crystal & case & theory & remark & result \\
\hline
cyclo[CH(O)CHCHCHCHCH]* decomposition to C₆H₆* and adsorbed atomic oxygen on the (110) surface of molybdenum & - & harmonic transition-state theory on optB88-vdW//rev-vdW-DF2 & the same calculation in rev-vdW-DF2 missed its lab check on barriers & log10 of the forward rate constant in s⁻¹ at 200 °C 11.5; log10 of the forward rate constant in s⁻¹ at 300 °C 11.8; log10 of the forward rate constant in s⁻¹ at 400 °C 12.0; log10 of the reverse rate constant in s⁻¹ at 300 °C, per site at unit coverages -5.9 \\
reaction dmpd* + O* → CH3C(CH)CHC(CH2)CH3* + OH* on Ru(10-15) & dmpd: 2,4-dimethylpentadienyl & harmonic transition-state theory on rev-vdW-DF2 & this method missed its lab check on barriers & log10 of the forward rate constant in s⁻¹ at 200 °C, per site at unit coverages -5.7; log10 of the forward rate constant in s⁻¹ at 300 °C, per site at unit coverages -2.3; log10 of the forward rate constant in s⁻¹ at 400 °C, per site at unit coverages 0.0; log10 of the reverse rate constant in s⁻¹ at 300 °C, per site at unit coverages 2.8 \\